When a HfSSe (Se-Hf-S from the bottom) on SnS2 bilayer in AbC BcA stacking (stacking written from the bottom layer up, anion sites capitalized, lattice mismatch fully accommodated by strain) is calculated with r2SCAN+rVV10 (remark: not checked against measurements), the valence band maximum relative to the vacuum above (at Γ) is -6.068 eV, the share of the valence band maximum on layer 1 from the bottom is 0.00 %, the share of the valence band maximum on layer 2 from the bottom is 100 %, the conduction band minimum relative to the vacuum above (at M) is -5.155 eV, the share of the conduction band minimum on layer 1 from the bottom is 74 % and the share of the conduction band minimum on layer 2 from the bottom is 26 %.
When a bilayer of GaSe-type GaInS2 (S-Ga-In-S from the bottom) on GaSe in AbbA CbbC stacking (stacking written from the bottom layer up, anion sites capitalized, lattice mismatch fully accommodated by strain) is calculated with rev-vdW-DF2 with spin-orbit coupling (remark: not checked against measurements), the valence band maximum relative to the vacuum above (at 0.14 of the way from Γ to K) is -6.133 eV, the share of the valence band maximum on layer 1 from the bottom is 69 %, the share of the valence band maximum on layer 2 from the bottom is 31 %, the conduction band minimum relative to the vacuum above (at Γ) is -4.959 eV, the share of the conduction band minimum on layer 1 from the bottom is 16 % and the share of the conduction band minimum on layer 2 from the bottom is 84 %.
We ran rev-vdW-DF2 on a bilayer of GaSe-type Ga2SeTe (Se-Ga-Ga-Te from the bottom) in AbbA BaaB stacking (sites lettered from the bottom, anions in capitals) (remark: not checked against measurements) and found that its valence band maximum relative to the vacuum above is -4.981 eV and its conduction band minimum relative to the vacuum above is -4.167 eV.
We ran optB86b-vdW on a bilayer of HfSSe (S-Hf-Se from the bottom) on HfSe2 in AbC AcB stacking (stacking written from the bottom layer up, anion sites capitalized, lattice mismatch fully accommodated by strain) (remark: not checked against measurements) and found that its valence band maximum relative to the vacuum above is -5.506 eV and its conduction band minimum relative to the vacuum above is -5.169 eV.
We ran optB86b-vdW on a 4-layer stack of GaSe in AbbA BccB AbbA BaaB stacking (sites lettered from the bottom, anions in capitals) (remark: not checked against measurements) and found that its valence band maximum relative to the vacuum above is -5.390 eV and its conduction band minimum relative to the vacuum above is -4.279 eV.
We ran rev-vdW-DF2 with spin-orbit coupling on a bilayer of HfSSe (Se-Hf-S from the bottom) on GaSe in AbbA BcA stacking (sites lettered from the bottom, anions in capitals, strained to a common lattice) (remark: not checked against measurements) and found that its valence band maximum relative to the vacuum above (at 0.14 of the way from Γ to K) is -5.879 eV, its share of the valence band maximum on layer 1 from the bottom is 77 %, its share of the valence band maximum on layer 2 from the bottom is 23 %, its conduction band minimum relative to the vacuum above (at M) is -5.149 eV, its share of the conduction band minimum on layer 1 from the bottom is 0.00 % and its share of the conduction band minimum on layer 2 from the bottom is 100 %.
When monolayer boron phosphide on a polar monolayer of α-In2Se3-type Ga2Se3 (2×2 on √3×√3 cells, rotated by 30°, the polar layer strained to fit, the polar layer's dipole towards boron phosphide, which lies on its fourfold side) is calculated with rev-vdW-DF2 with spin-orbit coupling (remark: not checked against measurements), the valence band maximum relative to the vacuum above (at 0.35 of the way from Γ to K in the supercell's folded zone) is -4.702 eV, the share of the valence band maximum on layer 1 from the bottom is 100 %, the share of the valence band maximum on layer 2 from the bottom is 0.00 %, the conduction band minimum relative to the vacuum above (at K in the supercell's folded zone) is -4.418 eV, the share of the conduction band minimum on layer 1 from the bottom is 5 % and the share of the conduction band minimum on layer 2 from the bottom is 95 %.
We ran HSE06 on r2SCAN+rVV10 geometries on an antiparallel CdCl2/SnSe2 heterobilayer with AbC AcB stacking (CdCl2 on top) (stacking written from the bottom layer up, anion sites capitalized, lattice mismatch fully accommodated by strain) (remark: not checked against measurements) and found that its valence band maximum relative to the vacuum above (at 0.25 of the way from Γ to M) is -6.482 eV, its share of the valence band maximum on layer 1 from the bottom is 100 %, its share of the valence band maximum on layer 2 from the bottom is 0.00 %, its conduction band minimum relative to the vacuum above (at M) is -4.995 eV, its share of the conduction band minimum on layer 1 from the bottom is 99 % and its share of the conduction band minimum on layer 2 from the bottom is 1 %.
We ran DFT (LDA) on parallel bilayer CdI2 with AbC BcA stacking (atomic planes listed from the bottom, A/B/C for anions and a/b/c for cations) (remark: not checked against measurements) and found that its valence band maximum relative to the vacuum above is -6.288 eV and its conduction band minimum relative to the vacuum above is -4.244 eV.
We ran rev-vdW-DF2 with spin-orbit coupling on a bilayer of GaSe-type Ga2SeTe (Te-Ga-Ga-Se from the bottom) on ZrSe2 in AbC BaaB stacking (stacking written from the bottom layer up, anion sites capitalized, lattice mismatch fully accommodated by strain) (remark: not checked against measurements; rough, as the gap is nearly or fully closed) and found that its valence band maximum relative to the vacuum above (at Γ) is -5.000 eV, its share of the valence band maximum on layer 1 from the bottom is 2 %, its share of the valence band maximum on layer 2 from the bottom is 98 %, its conduction band minimum relative to the vacuum above (at M) is -5.311 eV, its share of the conduction band minimum on layer 1 from the bottom is 98 % and its share of the conduction band minimum on layer 2 from the bottom is 2 %.
We ran HSE06 on r2SCAN+rVV10 geometries on a parallel bilayer of CdI2-type ZnBr2 on SnS2, strained to a common lattice, AbC AbC stacked (stacking written from the bottom layer up, anion sites capitalized, lattice mismatch fully accommodated by strain) (remark: not checked against measurements) and found that its valence band maximum relative to the vacuum above (at 0.32 of the way from Γ to M) is -7.384 eV, its share of the valence band maximum on layer 1 from the bottom is 98 %, its share of the valence band maximum on layer 2 from the bottom is 2 %, its conduction band minimum relative to the vacuum above (at M) is -4.896 eV, its share of the conduction band minimum on layer 1 from the bottom is 99 % and its share of the conduction band minimum on layer 2 from the bottom is 1 %.
We ran rev-vdW-DF2 with spin-orbit coupling on a bilayer of GaSe-type Ga2SSe (S-Ga-Ga-Se from the bottom) on GaSe in AbbA BaaB stacking (stacking written from the bottom layer up, anion sites capitalized, lattice mismatch fully accommodated by strain) (remark: not checked against measurements) and found that its valence band maximum relative to the vacuum above (at 0.14 of the way from Γ to K) is -5.575 eV, its share of the valence band maximum on layer 1 from the bottom is 65 %, its share of the valence band maximum on layer 2 from the bottom is 35 %, its conduction band minimum relative to the vacuum above (at Γ) is -4.195 eV, its share of the conduction band minimum on layer 1 from the bottom is 14 % and its share of the conduction band minimum on layer 2 from the bottom is 86 %.